| Formula | Space group | Theory | Remark | YCu₂Si₂–LaCu₂Si₂ mixing energy (I4/mmm endmembers as reference) [meV/atom] |
|---|---|---|---|---|
| LaYCu₄Si₄ | Cmmm | rev-vdW-DF2 | doubtful: it includes the strain energy of another functional's geometry | 9.390 |